monoclinic HfO2, Mo(i), charge state +3, total spin 1/2, approximate point group C1 by hybrid DFT (HSE06) → net spin on all the Hf atoms 0.05 electrons, net spin on all the Mo atoms 0.71 electrons, net spin on all the O atoms 0.24 electrons